1. Pt₂S₂SeTe (space group P2₁/m): HSE06+D3(BJ) computed largest Eg near the Fermi energy 0.354 eV, computed HOMO-LUMO energy gap ΔEHL 0.354 eV
2. IrZrP (space group P31m), substitutional iron on the iridium site, 1-in-9 replacement: r2SCAN density of states N(E) averaged over approximately EF ± 0.4 eV 0.460 states/eV per atom, near-EF spin polarization -0.40 %, total magnetic moment per cell 2.946 μB, largest local magnetic moment (spin contribution) 2.234 μB
3. GaCu₄Pt (space group P-3m1), (10-10) facet, 14.4 Å thick film: SG4 (remark: doubtful: it includes the strain energy of another functional's geometry) surface energy 1.19 J m-2
4. Pt2AgB (space group P21/m), (110) surface, 12.5 Å film: r2SCAN+SOC density of states N(E) averaged over approximately EF ± 0.2 eV 0.292 states/eV per atom
5. CaGeO₃ perovskite (space group Pnma): LDA computed VBM–CBM gap 2.36 eV
6. Ag₂SrTe₂ (space group C2/c), (001) facet, 10.1 Å thick film: HSE06 computed VBM–CBM gap 2.32 eV
7. NiSrSiN (space group P4/nmm), (100) facet, 7.5 Å thick film: PBEsol surface energy 1.35 J m-2
8. IrCu2O5 (space group C2/c): HSE06 density of states N(E) averaged over approximately EF ± 0.4 eV 0.375 states/eV per atom
9. Ga₂In₅P₆As (space group R3m), neutral interstitial phosphorus, supercell size: 42 atoms, reference: pure elements: LDA (remark: doubtful: it includes the strain energy of another functional's geometry) energy of formation 2.13 eV
10. Sn₂Au₃Sb (space group C2/c): r2SCAN density of states N(E) averaged over approximately EF ± 0.4 eV 0.371 states/eV per atom
11. Zn₂Cd₄S₃Te₃ (space group P3m1), substitutional gallium on the cadmium site (site 2 of 4), 1-in-12 replacement: r2SCAN substitutional energy 1.23 eV
12. GaCoFeTi (space group F-43m), (110) facet, 8.1 Å thick film: LDA density of states N(E) averaged over approximately EF ± 0.2 eV 0.923 states/eV per atom, largest local magnetic moment (spin contribution) 0.000 μB